Computed values

[HISS] beta-silicon nitride (P6_3/m), complex of hydrogen at an interstitial site and a phosphorus atom occupying a silicon lattice site (H_i–P_Si), total magnetic moment 1 μB for q = +1 and 0 μB for q = 0 (remark: it has rearranged away from the named sites; one charge is never the lowest (negative U); such barriers missed their lab check, and real ones can be far lower): Marcus barrier for conduction-band electron capture by the +1 charge state = 2.13 eV, classical hole capture barrier at charge 0 from the configuration coordinate diagram = 0.11 eV, ΔE_b for h⁺ capture (Marcus), initial charge state 0 = 0.03 eV
[dielectric-dependent range-separated hybrid r2SCAN] Mo adatom on free-standing monolayer h-BN (remark: the electrons may not be bound; the conduction band edge is a weakly bound state; such values missed their lab check): (0/−) charge transition level below the CBM = 0.65 eV
[BEEF-vdW on rescaled rev-vdW-DF2 geometries] Ta_Mo defect at a depth of 2.3 Å in Mo/Si-terminated tetragonal MoSi2(110) (remark: the same calculation in rev-vdW-DF2 missed its lab check on pure metals): substitution energy E_sub (Ta on the Mo site, elemental solid reference states) = 0.46 eV, seg. energy (ref. like site at depth 4.6 Å, negative favors this site) = 0.00 eV
[rev-vdW-DF2] CH2CHCC on the mixed aluminum/cobalt-terminated CoAl (110) surface (remark: this method missed its lab check): ΔE_f [CH4(g)/H2(g) reference] = 4.52 eV
[r2SCAN+rVV10//rev-vdW-DF2] elementary step CH4* → CH3* + H* on CH3-precovered Ru(0001) (6.9 CH3/nm²), supercell area of 1.02 nm² (remark: the same calculation in rev-vdW-DF2 missed its lab check on clean surfaces' barriers): energy barrier for the surface reaction from the adsorbed initial state = 0.70 eV, reverse activation barrier from the separately adsorbed products = 0.58 eV, E_TS relative to the gas-phase reactant = 0.55 eV, ΔE_a,app (covered − clean), with gas-phase reference states = 0.12 eV
[transition-state theory on PBE0-D3(BJ)] the gas-phase reaction AlH2(NMe2) → AlH + HNMe2 (remark: not checked against measurements): lg(k∞/s⁻¹) at T = 200 °C = -15.8, lg(k∞/s⁻¹) at T = 300 °C = -10.6, lg(k∞/s⁻¹) at T = 400 °C = -6.9
[r2SCAN+rVV10] shorted metal-ferroelectric-metal structure of Pca2_1 Hf0.5Zr0.5O2(111) with Ru(0001) as top and bottom electrodes, 6 cation planes thick, ordered alloy, hcp Ru strained to fit the film, abrupt single-domain model, polarization counted from cubic fluorite, with 1/2 O added and 1/2 H added for each outermost cation at its top interface, polarized toward the top interface (remark: the same calculation in HSE06 missed its lab check; the film became distorted at an interface): electron SBH at the interface on the tail side of the polarization vector = 1.99 eV, electron barrier height for polarization directed toward the interface = 2.63 eV, hole SBH at the interface on the tail side of the polarization vector = 2.66 eV, E_F − E_V at the interface that the polarisation points towards = 2.02 eV
[LAK ΔSCF on r2SCAN geometries] amorphous phase of In-Ga-Zn-O with 1:1:2 cation stoichiometry, O atom (neighbours Zn at 1.83 Å (which has 3 O), Ga at 1.85 Å (4 O), Zn at 1.95 Å (5 O); 3.45 Å from the defect) at an O vacancy holding one H (charge -1; as H on metal; the missing O was bonded to 1 Ga and 2 Zn; nearest metals Ga at 1.8 Å, Zn at 2.0 Å, Zn at 2.6 Å, Zn at 3.2 Å and Zn at 3.7 Å) (remark: not checked against measurements; a learned potential made the glass; it may ionize in a larger cell; metals trap two of the electrons, and in HSE06 such forms are almost never as stable as charge +1; includes a lasting rearrangement of the glass; without the cell's charged background, about 0.2 eV higher per unit of positive charge): core-electron binding energy shift ΔCEBE of O 1s from the O mean in the defect-free film = -0.06 eV
[transition-state theory with Eckart tunneling on r2SCAN-D4//ωB97X-D3(BJ)] the gas-phase ligand exchange Rh(CH2CHCH2)(CO)2 + SiH3N(CH3)2 → Rh(N(CH3)2)(CO)2 + SiH3CH2CHCH2 (remark: not checked against measurements): log10 of the high-pressure-limit rate constant (cm³ molecule⁻¹ s⁻¹) at 100 °C = -32.4, log10 of the high-pressure-limit rate constant (cm³ molecule⁻¹ s⁻¹) at 200 °C = -29.1, log10 of the high-pressure-limit rate constant (cm³ molecule⁻¹ s⁻¹) at 300 °C = -26.9, log10 of the high-pressure-limit rate constant (cm³ molecule⁻¹ s⁻¹) at 400 °C = -25.3
[RPBE] tantalum at the coincidence-lattice interface of molybdenum (110) with the nitrogen-terminated (111) face of TiN, 1 solute per 0.98 nm², 14:13 surface unit cell match, twist angle 0.8°, TiN strain 0.2% and -2.7% (remark: the same calculation in r2SCAN missed its lab check; an idealized interface, with no sites tried inside the TiN; the fracture surfaces are metastable): Rice-Wang embrittlement energy per solute atom, signed negative for embrittlers and positive for cohesion enhancers, solute ending up on the Mo fracture surface = 0.50 eV
[LAK + Boltzmann transport with a constant mean free path] Pt3 Ta1 (P2_1/m), r²SCAN geometry, a < b < c setting (remark: the same calculation in r2SCAN missed its lab check; so anisotropic that a polycrystal's value can lie far from the mean): 1/(e·abs(mean R_H)) at 295 K = 1.24 ×10²² cm⁻³, μ_H(295 K) per nm of mean free path = 1.74 cm²/(V s)
[RPBE on r2SCAN geometries] TaC (tantalum monocarbide) (Fm-3m), Mo_i diffusion (remark: not checked against measurements): migration barrier in all three dimensions = 0.52 eV, solution energy at the highest saddle point, relative to bulk Mo = 10.91 eV
[DFT-r2SCAN] Ge2 Hf3 (P4/mbm), at the r2SCAN equilibrium geometry: ballistic conductance per unit area across the (001) plane = 0.515 ×10¹⁵ S/m², ballistic conductance per unit area across the (100) plane = 0.431 ×10¹⁵ S/m², ballistic conductance per unit area across the (110) plane = 0.407 ×10¹⁵ S/m², ballistic conductance per unit area across the (101) plane = 0.513 ×10¹⁵ S/m², ballistic conductance per unit area across the (111) plane = 0.500 ×10¹⁵ S/m²
[rev-vdW-DF2 on r2SCAN+rVV10 geometries] one Rh atom adsorbed on 6% biaxially tensile-strained free-standing pristine monolayer 1H-MoS2 (remark: not checked against measurements): cross-layer diffusion barrier from the global-minimum site = 1.26 eV
[RPBE ΔSCF on r2SCAN+rVV10 geometries] clean Pt(111), C atom (in C5H5Ru; bonded to H, 2 C and Ru; one of 5 alike) of the adsorbed product of the step RuCp2 → Ru(C5H5)* + C5H5*, adsorbate coverage of 0.94 per nm² (remark: its lab check passed, but had no case like this; the program warned about the relaxation's electronic state; the product may have lower forms): E_B(C 1s) (E_F = 0, calibrated to one experimental line) = 284.41 eV
[PBEsol on HSE06 geometries] AlN (aluminum nitride), arsenic atom occupying an aluminum lattice site (AsAl), charge -1, spin 1/2, about Cs symmetry, nucleus: Al with 4 N at 1.82 to 1.91 Å, 3.43 Å from the atom with the most spin (remark: this charge is never the stable one): quadrupole coupling constant C_Q(²⁷Al) = -4.30 MHz, Voronoi spin population of the atom = 0.010 electrons